| Compound | Symmetry | Case | Theory | Remark | Result |
|---|---|---|---|---|---|
| Ge₄TeSe₃ | R3m | neutral Te vacancy, Te-rich | r²SCAN+rVV10 | - | ΔM_tot 0.0 Bohr magnetons |
| Ga₂TeSe₄ | I4/m | Sb on the Se site | HSE06 | - | (0/+) donor level above the valence band 0.28 eV; (0/+) donor level below the conduction band 1.92 eV; (-/0) acceptor level above the valence band 0.53 eV; (-/0) acceptor level below the conduction band 1.67 eV |
| Zn₂SeS | R3m | Se vacancy | DD-RSH-CAM | - | (0/2+) transition level above the valence band 1.57 eV; (0/2+) transition level below the conduction band 1.67 eV; (2-/0) transition level above the valence band 3.02 eV; (2-/0) transition level below the conduction band 0.21 eV |
| InGa7Sb8 | F-43m | (110) surface, ending in InGa3Sb4 over Ga4Sb4, from the bulk band edges | HSE06 | - | electron affinity 4.14 eV |
| HoAu₂ | I4/mmm | (1 1 0) facet, HoAu₂ termination above HoAu₂ | r2SCAN | - | outward relaxation of surface Ho atoms relative to the slab center 0.02 Å; outward relaxation of surface Au atoms relative to the slab center -0.05 Å |
| La₂Al₂I | P6₃/mmc | (101̄0) facet, half a layer of La termination above Al₂I | r²SCAN+rVV10 | - | WF 3.11 eV |
| 4H-SiC | P63mc | Be on Si's site next to vanadium (V, which isn't a vacancy) on Si's site | HSE06 | at or just beyond a band edge in HSE06 | (3-/2-) triple acceptor level above the valence band 3.18 eV; (3-/2-) triple acceptor level below the conduction band -0.04 eV |
| Ba₂LaBiO₆ | C2/m | Bi vacancy, in the growth that favours it most | r²SCAN with HSE06 band edges | - | formation energy at the VBM for charge state +3 1.03 eV; formation energy at the VBM for charge state +2 1.90 eV; formation energy at the VBM for charge state 0 5.97 eV; formation energy at the VBM for charge state -1 7.96 eV; formation energy at the VBM for charge state -2 10.55 eV; formation energy at the VBM for charge state -3 12.65 eV |
| (IrₓRh₁₋ₓ)₂P (x = 0.238) | Fm3̄m | random solid solution | r2SCAN | - | average Ir–P nearest-neighbor distance 2.38 Å; average Rh–P nearest-neighbor distance 2.39 Å |
| clinopyroxene CaZnGe₂O₆ | - | Eu on the Ca site, in the growth that favours it most | r²SCAN with HSE06 band edges | - | formation energy at the VBM for charge state +1 -2.69 eV; formation energy at the VBM for charge state 0 0.31 eV; formation energy at the VBM for charge state -1 5.12 eV |
| BaSi7P10 | P1 | As on Si's site, site 1a at 0.41 0.3 0.74 | r²SCAN with HSE06 band edges | - | number of unpaired electrons per defect of charge +1 0.00; number of unpaired electrons per defect of charge 0 1 |
| MgZn₇O₈ | Cm | (0 0 1) facet, Zn₂O₂ termination above MgZnO₂, from the bulk band edges | r2SCAN | - | IP 6.32 eV |
| As₂Te₃O₁₁ | P1̄ | (0 1 0) facet, O termination above Te, half a layer of O and As, from the bulk band edges | r²SCAN+rVV10 | - | electron affinity 2.93 eV |
| Sr2GeO4 | P21/c | O vacancy, site 4e at 0.33 0.75 0.31 | HSE06 | further charges may be stable | zero-phonon line for electron capture in charge state +1 3.12 eV; Franck–Condon relaxation energy on electron trapping by the +1 charge state 1.18 eV; average vibrational quantum for electron capture by a centre of charge +1 58 meV; lower bound on the HR factor for electron capture at charge +1 20.5; classical barrier for nonradiative electron capture in the +1 charge state 0.79 eV; PL peak position for radiative electron capture by the +1 charge state 1.94 eV |
| EuSi₂ | I4₁/amd | (0 0 1) facet, half a layer of Si termination above half a layer of Si and Eu | r2SCAN | - | WF 4.73 eV |
| GeSeS | P2₁/c | Se antisite on the Ge site | DD-RSH-CAM | further charges may be stable | (0/2+) transition level above the valence band 1.17 eV; (0/2+) transition level below the conduction band 2.03 eV |